DFT results

At the r²SCAN level, O-deficient site (V_O) with 2 F added, close to the monoclinic HfO2(001)/a-SiO2 interface (0.6 angstroms inside the SiO2 (amorphous) from interface 1) (remark: one site in one model; one charge is only metastable; the same calculation in HSE06 missed its lab check) shows a transition level above valence band of monoclinic HfO2 (0/-1) of 4.81 eV.